DFT results

Compound	Symmetry	System	Method	Result
Al7Ti4Ge	C2	far pair	PBEsol	density of states N(E) averaged over approximately E_F ± 0.4 eV 0.500 states/eV per atom; E(pair) − E(isolated defects) 0.084 eV
ordered Sr2.5Ca0.5Zn2	P4/mmm	(110) facet, 10.9 Å film	LDA	density of states N(E) averaged over approximately E_F ± 0.2 eV 0.826 states/eV per atom
PbMgSSe	P-6m2	-	HISS	calculated bandgap 1.36 eV
NiCoTaSi3	R3m	(11-20) facet, 7.7 Å film	LDA	workfunction 4.55 eV